{"formula": "ZB GaAs", "case": "interstitial titanium (Ti_i), lowest-energy state along the hop path", "xc": "r2SCAN meta-GGA", "remark": "this method missed its lab check", "relaxation volume (charge +1, Fermi level at the valence band top) [Å³]": 13.6, "relaxation volume (charge +1, Fermi level at the conduction band bottom) [Å³]": 31.3}
{"formula": "acac adsorbed on Co/Si-terminated CoSi2(110)", "case": "acac: acetylacetonate", "xc": "rev-vdW-DF2", "net Bader charge on the adsorbate [e]": -2.19, "work function change on adsorption (one adsorbate per 1.21 nm²) [eV]": -0.50, "highest harmonic wavenumber of the adsorbate [cm-1]": 3040}
{"formula": "non-crystalline In–Ga–Zn oxide with [In]:[Ga]:[Zn] = 1:3:6", "case": "O atom (bonded to 2 Ga and 1 Zn; 2.92 Å from the defect) at an O vacancy (charge +2; the missing O was bonded to 1 Ga and 2 Zn; nearest metals Ga at 1.8 Å, Zn at 2.6 Å, Zn at 3.0 Å, Zn at 3.3 Å and Zn at 3.5 Å)", "xc": "HSE06 on r²SCAN geometries", "remark": "such values missed their lab check; a learned potential made the glass; includes a lasting rearrangement of the glass", "quadrupole coupling C_Q of ¹⁷O [MHz]": 4.44}
{"formula": "amorphous Al2O3 surface with an OH density of 7.2 nm⁻²", "case": "reaction OH* + iPrOH → OiPr* + H2O (iPrOH = isopropanol), 1.11 nm² surface unit cell, gas-phase pressure of 10 Pa", "xc": "transition-state theory on HSE06-D3(BJ)//r²SCAN+rVV10", "remark": "not checked against measurements; one patch of a glass that a learned potential made; the slab has a lower form", "Arrhenius activation energy of desorption of the gaseous product (250 °C) [eV]": 0.48, "log10 of the rate constant of desorption of the gaseous product in s⁻¹ (250 °C)": 11.4}